Simulation summary

Q: What does PBE give for a 2D form of Mo3 S1 Se5 (under an in-plane biaxial strain of -0.75%) (remark: doubtful)?
A: The ionization potential is 5.48 eV.

Task: estimate the HSE06@PBE result for a 2D form of Br1 I1 Sn1 (keeping the PbBrI lattice) (remark: doubtful).
Answer: ionization potential 6.71 eV